Calculated properties

* a-ZrO$_2$ on a-Al$_2$O$_3$, Al atom (bonded to 4 O at 1.78 to 1.92 Å; 2.1 Å from the defect's centre; 0.1 Å into the amorphous Al2O3 from the interface) at an O vacancy (charge +2; 0.6 Å into the amorphous ZrO2 from the interface) in a stack: DFT-HSE06 (remark: one small model of the interface; includes a wider rearrangement of the stack) aluminum partial atomic charge (IAO scheme, ground state) 1.30 e
* gaseous RhHCl⁻, triplet, anion of: chlorohydridorhodium: ωB97M-V//ωB97X-D3(BJ) (remark: the singlet is spin-contaminated, so the true gap is probably about twice this) E(singlet) − E(triplet) 0.25 eV
* an O vacancy in amorphous InGaZnO4 of low density (4.75 g/cm³), 168-atom sample no. 4: HISS (remark: a learned potential made the glass; not checked against measurements; corrected for the glass's own relaxation) percolation barrier for migration, referenced to the deepest site, charge +2 1.61 eV
* three-Ga-backed N dangling-bond trap near Si$_3$N$_4$ on polar-face GaN, 0.9 Å into the GaN from interface 2, the N face, (000-1), of GaN against Si3N4, total charge 0, reaction: N-H + H′2 → N-H′ + HH′: DFT-r2SCAN (remark: one path at one site in one model; not checked against measurements) relative energy of the initial configuration (zero: neutral passivated defect alone + gaseous H$_2$) 0.13 eV, energy of the transition state with respect to a lone neutral passivated site and a free H$_2$ molecule 2.26 eV, final-state energy relative to the isolated neutral passivated site and gas-phase H$_2$ 0.84 eV
* zinc-blende GaAs (F-43m), Ti on Ga's site: DD-RSH-CAM (remark: spin-orbit coupling matters here, and is left out; less sure for a partly filled d or f shell; this method missed its lab check) (0/+) CTL above the VBM 0.15 eV, (0/+) CTL below the CBM 1.42 eV, (-/0) CTL above the VBM 1.19 eV, (-/0) CTL below the CBM 0.38 eV [measured: GaAs (F-43m): defect level above the valence band 0.6 eV (for Ti, donor, Ti3+/Ti4+, Ga site, capacitance spectroscopy), defect level below the conduction band 1 eV (for Ti, donor, substitutional, DLTS and capacitance transient), defect level above the valence band 1.29 eV (for Ti, acceptor (-/0), substitutional on cation site)]
* β-Ga2O3 (C2/m), Cd on Ga's site, on the 4i site with 6 O neighbours at a mean 2.00 Å: DD-RSH-CAM (remark: may be too shallow; this method missed its lab check on levels) 300 K emission peak width (FWHM) for capture of a CBM electron by the 0 charge state 0.72 eV
* amorphous In-Ga-Zn-O (In:Ga:Zn = 1:3:2), O atom (bonded to 2 Ga at 1.80 to 1.82 Å), non-defective cell, melt-quench realization 7: r²SCAN with semicore states (remark: such values missed their lab check; a learned potential made the glass) ¹⁷O QCC (C_Q) 5.95 MHz
* wurtzite-type AlN with erbium substituted on 50% of the cation sites, unstressed single-domain crystal, disorder represented by a single Al$_{24}$Er$_{24}$N$_{48}$ quasirandom cell: DFT-r2SCAN (remark: the same calculation in r2SCAN+rVV10 missed its lab check) piezo coefficient d33 31.9 pm/V, piezo coefficient d31 -12.9 pm/V, piezo coefficient d15 -2.9 pm/V, clamped-film piezoelectric coefficient d33,f along c 14.38 pm/V
* α-gallium(III) nitride, Ga-on-N antisite defect (GaN), overall spin moment 3 μB when the defect charge is +1, 2 μB when it is 0: HISS (remark: this method missed its lab check) (0/+) CTL above the VBM 2.51 eV, (0/+) CTL below the CBM 1.55 eV
* SiO$_2$/Si(001) interface, Si dangling bond (backed by three Si, a model of the Pb1 centre) with added Br near the interface, 0.7 Å from interface 2 on the Si side: DFT-HSE06 (remark: one site in one model; shallow levels aren't counted; a lower structure may be missing) charge state of lowest formation energy over the whole Si band gap 0.00 e
* Σ65 (810)[001] symmetric tilt grain boundary in fcc Cu: r²SCAN + Landauer transport (remark: this method missed its lab check; a lower structure may exist; may depend on the cell's size) AR 0.0782 fΩ m², R̄ 8.04 %, areal Landauer conductance 1.029 ×10¹⁵ S/m²
* the aqueous cleavage of the Si-N bond of Si(NH2)3-NHSi(NH2)3 (a cluster model of silicon nitride) by F⁻, 3 further explicit waters, etchant at 1 mol/L, associative path: PBE0-D3(BJ)/SMD//B3LYP-D4 (remark: this method missed its lab check) free energy of the pre-reaction complex with respect to the isolated reactants at 25 °C 20.8 kJ/mol, ΔG‡(TS1) vs. separated reactants (Si–F formation, 25 °C) 68.0 kJ/mol, ΔG for forming the first intermediate, an adduct, from the separate reactants at 25 °C 46.7 kJ/mol, ΔG of TS2 vs. separated reactants (H transfer, 25 °C) 67.8 kJ/mol, second-intermediate free energy referenced to the free reactants (adduct, 25 °C) 61.5 kJ/mol, TS3 free energy vs. free reactants (Si-N bond rupture, 25 °C) 71.7 kJ/mol